The reaction O-H* + HfCl4 → O-HfCl3* + HCl at a full inhibitor layer of (dimethylamino)trimethylsilane (bound by SiMe3(NMe2) + H* → SiC3H9* + C2H7N; 2.8 per nm²) on wz-CoO(0001) with 5.7 bridging OH nm⁻², as a model of the native oxide on cobalt (1.40 nm² periodic slab, gas held at 10 Pa) was studied in transition-state theory on optB88-vdW//r²SCAN+rVV10 (remark: not checked against measurements; from a constrained structure, not a true saddle; other bonds change too; the inhibitors move aside, over an unknown barrier; the top may be a constrained point on the way into the layer; this method nearly closes the oxide's gap; with estimated vibrations), where its log10 of the net rate per site in s⁻¹, ignoring competing reactions (150 °C) equals -17.8, its log10 of the net rate per site in s⁻¹, ignoring competing reactions (250 °C) equals -14.9 and its log10 of the net rate per site in s⁻¹, ignoring competing reactions (350 °C) equals -12.8.